{"formula": "Cu2 Ge1 Se1 Te2", "sg": "Cmc2₁", "xc": "r²SCAN+rVV10", "volume per atom [A^3/atom]": 25}
{"formula": "ordered Mg₀.₅Zn₀.₅O", "sg": "P4/mmm", "case": "pressure: 5 GPa", "xc": "rigid-ion Morse (force field)", "volume per atom [A^3/atom]": 9}
{"formula": "Ba2 Pt1 Sr3", "sg": "C2/m", "xc": "HISS", "volume per atom [A^3/atom]": 52}
{"formula": "BeCdSe2", "sg": "Pmn21", "xc": "DFT (PBEsol)", "volume per atom [A^3/atom]": 22}
{"formula": "Mg1 Pb1 Y1 Zn2", "sg": "I-4m2", "xc": "DFT (LDA)", "volume per atom [A^3/atom]": 20}
{"formula": "Fe5Ru", "sg": "C2/m", "xc": "MACE-MPA-0 (machine-learned potential)", "volume per atom [A^3/atom]": 12}
{"formula": "Cu3 Mg2 S4 Te1", "sg": "R3m", "case": "+3% strain applied along the [0001] axis", "xc": "DFT (LDA)", "volume per atom [A^3/atom]": 20}
{"formula": "H2 Ni1 Ti2", "sg": "I4/mmm", "xc": "MS-PBEl", "volume per atom [A^3/atom]": 10}